Calculated properties

compound	symmetry	functional	enthalpy of formation [eV atom⁻¹]
Ni7Zn4Te2	P4mm	DFT-r2SCAN	-0.19
TiIn2HgS6	I4_1/amd	r2SCAN+rVV10	-0.83
Pt2HfSc	Fm-3m	DFT-r2SCAN	-1.16
WSnAu2O6	C2	DFT-r2SCAN	-1.33
CoZrSe	P4/nmm	r2SCAN+rVV10	-0.70
ZnPd5I	P4/mmm	DFT-r2SCAN	-0.16
Al4ScBe4Gd3O16	Pm	DFT-r2SCAN	-3.34
Sn2Ca8Te9	R-3m	DFT-r2SCAN	-1.61